Neutral v_N (site 4 of 6) in Ga₂B₅N₆As in Cm (42-atom cell, from the pure elements) was studied in hybrid DFT (HSE06) (remark: doubtful: it includes the strain energy of another functional's geometry), where its E_form equals 2.90 eV.

Within r2SCAN+D3(BJ), Ta₂Pt₉Al in P4/mmm is found to have a density of states within about 0.4 eV of the Fermi energy of 0.585 states/eV per atom.

Cs_K in KNbO₃ in P4mm (1 in 8) was studied in rev-vdW-DF2, where its calculated largest energy gap near the Fermi level equals 1.506 eV and its calculated electronic gap between occupied and empty levels equals 1.506 eV.

Within r2SCAN+SOC, the Y₃Au₄Ga₂ (001) surface in C2/m (7.7 Å film) is found to have a work function of 4.03 eV.